First-principles data

crystal, symmetry, theory, theoretical G0W0 band gap without excitonic effects [eV]
CaLi₂Si₄S₄, P-3m1, "G0W0 from r²SCAN, before the exciton", 1.98
Se₂S₄O₆F₂, P-1, "G0W0 from r²SCAN, before the exciton", 3.56
YMg5Al9C10, P1, "G0W0 from r²SCAN, before the exciton", 2.47